First-principles data

amorphous ZrF4, ligand transfer F* + AlCl(CH3)2 → Cl* + AlF(CH3)2, which hands Cl to a top Zr atom (originally bonded to 6 F), 1.39 nm² cell by r2SCAN+rVV10 (remark: one site of one small amorphous model) -> chlorine-zirconium distance in the transition-state geometry, for the bond that forms 2.39 Å, aluminum-fluorine distance in the transition-state geometry, for the bond that forms 1.75 Å, Al-Cl separation at the saddle point (bond broken in the reaction) 3.17 Å, F-Zr separation at the saddle point (bond broken in the reaction) 2.18 Å, lower bound on the imaginary frequency of the first-order saddle point 75 cm-1